Computed values

We ran scalar-relativistic ωB97M-V on the isolated neutral Y–Mo diatomic system (lowest electronic state found, relative to the separated-atom limit) (remark: not checked against measurements) and found that its potential energy of interaction with the atoms 0.3 Å apart is 9985.0 eV, its potential energy of interaction with the atoms 0.35 Å apart is 6721.9 eV, its potential energy of interaction with the atoms 0.4 Å apart is 4776.9 eV, its potential energy of interaction with the atoms 0.45 Å apart is 3391.6 eV, its potential energy of interaction with the atoms 0.5 Å apart is 2423.0 eV and its potential energy of interaction with the atoms 0.6 Å apart is 1341.4 eV.

When an isolated pair of neutral Al and Hf atoms (lowest electronic state found, relative to the separate atoms) is calculated with scalar-relativistic PBE0 (remark: not checked against measurements), the potential energy of interaction with the atoms 0.25 Å apart is 8872.2 eV, the potential energy of interaction with the atoms 0.3 Å apart is 5619.6 eV, the potential energy of interaction with the atoms 0.35 Å apart is 3737.3 eV, the potential energy of interaction with the atoms 0.4 Å apart is 2592.9 eV, the potential energy of interaction with the atoms 0.45 Å apart is 1851.8 eV and the potential energy of interaction with the atoms 0.5 Å apart is 1343.2 eV.